First-principles data

compound; symmetry; theory; maximum squared thickness-shear coupling factor [%]; maximum effective transverse piezoelectric stress constant of a clamped thin film [C m⁻²]; maximum harvesting FOM (e31,f)²/(ε_0ε_r) [GPa]
Sr4BiSbO; I4mm; r²SCAN+rVV10 and r²SCAN; 7.2; 0.53; 1.6